We ran optB88-vdW on the (100) Sn₂Ir₂Ba surface (P4/nmm) (4.5 Å thick) (remark: doubtful: it includes the strain energy of another functional's geometry) and found that its E_surf is 0.71 J/m2.
We ran DFT (r2SCAN) on the Cr_V defect (site 1 of 3) in V₃TiO₈ (Pm) (1 out of 6) (remark: doubtful) and found that its ΔE_sub is 1.48 eV.
When the (001) VGe surface (P2₁3) (9.6 Å thick) is calculated with rMS-RPBEl (remark: doubtful: it includes the strain energy of another functional's geometry), the E_surf is 1.70 J/m2.
When the (001) NiIr₂ surface (Pnma) (11.8 Å thick) is calculated with DFT (PBEsol), the WF is 5.15 eV.